Q: What does PBEsol+D3(BJ) give for RbKMg₂As₂ [No. 99]?
A: The V/N is 26 A^3/atom.

Task: estimate the DFT (r2SCAN) result for BaIn₂Te₄ [No. 125].
Answer: V/N 39 A^3/atom

Q: What does Tersoff (force field) give for Si5C3 [R3m]?
A: The V/N is 12 A^3/atom.

Q: What does DFT (LDA) give for Ti₂ZnSn [No. 119]?
A: The V/N is 16 A^3/atom.

Task: estimate the r²SCAN+D3(BJ)-ATM result for Mg3ZnS4 [P-43m].
Answer: V/N 22 A^3/atom

Q: What does MACE-MPA-0 (machine-learned potential) give for La3YO8 [Cm]?
A: The V/N is 15 A^3/atom.

Q: What does GFN1-xTB (tight binding) give for W3S8O [Cmmm] (at 4 GPa)?
A: The V/N is 26 A^3/atom.

Q: What does SG4 give for Cd3STe2 [Cmc21]?
A: The V/N is 31 A^3/atom.

Task: estimate the TM result for K2PdO2 [Immm].
Answer: V/N 16 A^3/atom

Task: estimate the DFT (LDA) result for Y4GaSi3 [Cm].
Answer: V/N 21 A^3/atom

Q: What does PET-MAD-S 1.6 (machine-learned potential) give for Ba₄N₂BrI [No. 166]?
A: The V/N is 31 A^3/atom.

Task: estimate the PET-OMAD-S+D3(BJ) (machine-learned potential) result for Li₂AgAuHfS₄ [No. 23].
Answer: V/N 19 A^3/atom

Task: estimate the rVV10 result for Bi4Te3S3 [Pmn21].
Answer: V/N 33 A^3/atom

Q: What does r²SCAN+D3(BJ) give for NbS2 [R-3m] (at 1.5 GPa)?
A: The V/N is 19 A^3/atom.

Q: What does hybrid DFT (HSE06) give for HgZnTe₂ [No. 122]?
A: The V/N is 32 A^3/atom.

Q: What does MS-PBEl give for Au₂In [No. 227]?
A: The V/N is 20 A^3/atom.